DFT results

With GGA-PBEsol, we obtain for hcp Ru (202̄1)[12̄10] symmetric tilt grain boundary containing Pd (solute coverage of one atom per 0.72 nm²) (remark: the same calculation in r2SCAN missed its lab check) a segregation energy from a substitutional site in bulk Ru (negative if bound) (most stable site) of -0.54 eV.